Computed values

TASK predicts that N_O-H complex near the a-HfO2/a-InGa3Zn2O8 interface (a-InGa3Zn2O8 side of interface 1, d = 2.3 Å) (remark: one site in one model; the passivant doesn't stay bonded at the defect; includes a wider rearrangement of the stack; its depth differs with its charge; the same calculation in HSE06 missed its lab check) has a trap energy ET − EV for the +5/0 transition, with respect to the a-InGa3Zn2O8 valence band of 1.02 eV.